Calculated properties

When gaseous GaMe2(hmds) (name: (bis(trimethylsilyl)amido)dimethylgallium) is calculated with B2GP-PLYP-D3(BJ)//ωB97X-D3(BJ) (remark: not checked against measurements), the adiabatic IP is 7.70 eV, the adiabatic electron affinity Eea is 0.12 eV and the vertical detachment energy of the anion is 1.29 eV. We ran r2SCAN-D4//ωB97X-D3(BJ) on gaseous Cr(CO)5(N2) (name: pentacarbonyl(dinitrogen)chromium) (remark: not checked against measurements) and found that its adiabatic IP is 8.38 eV, its AEA (anion consists of loosely bound fragments) is 1.47 eV and its vertical electron detachment energy of the weakly bound anionic fragment complex is 2.64 eV. When gaseous Cr(CO)4(OH2) (name: aquatetracarbonylchromium) is calculated with ωB97M-V//ωB97X-D3(BJ) (remark: not checked against measurements; far from the other functionals; the double hybrid and the other functionals disagree; a ground state's spin is unsure), the adiabatic IP is 6.49 eV. We ran CCSD(T)//ωB97X-D3(BJ) on gaseous InCl2(NC4H8) (name: dichloro(pyrrolidino)indium) (remark: not checked against measurements; the ion is at best metastable) and found that its adiabatic IP is 7.86 eV. We ran CCSD(T)//ωB97X-D3(BJ) on gaseous AlMe2(NHtBu) (name: (tert-butylamido)dimethylaluminium) (remark: not checked against measurements) and found that its adiabatic IP is 8.06 eV. We ran r2SCAN-D4//ωB97X-D3(BJ) on gaseous SMe (name: methanethiyl radical) (remark: not checked against measurements) and found that its adiabatic ionization energy (AIE) including structural rearrangement of the cation is 7.99 eV. When gaseous Hf(iPr)(NMe2)2 (name: bis(dimethylamido)(isopropyl)hafnium) is calculated with ωB97M-V//ωB97X-D3(BJ) (remark: not checked against measurements), the adiabatic ionization energy (AIE) including structural rearrangement of the cation is 5.22 eV. When gaseous Ga(NH2)(NHtBu)2 (name: amidobis(tert-butylamido)gallium) is calculated with r2SCAN-D4//ωB97X-D3(BJ) (remark: not checked against measurements), the adiabatic IP is 7.34 eV.